| Compound | Method | Remark | Result |
|---|---|---|---|
| PtTe2 on PtTeSe | r2SCAN+rVV10 with HSE06 band edges | unreliable, as it has next to no gap; this method failed a lab check: barrier for holes | hole barrier from the lower sheet into the upper -0.803 eV |
| interface between Pb and AlGaN2(000-1) | DFT-r2SCAN | - | interface energy 1.40 J/m² |